With optB88-vdW//r2SCAN+rVV10, we obtain for (ethylcyclopentadienyl)(pyrrolyl)ruthenium adsorbed on a full inhibitor layer of aniline (bound by aniline → C6H6N* + ½ H2; 4.5 per nm²), less one molecule per cell, on bare TiN(100) slab (1.78 nm² supercell) (remark: not checked against measurements) a molecular adsorption energy, E(surface + molecule) − E(surface) − E(molecule) of -0.76 eV.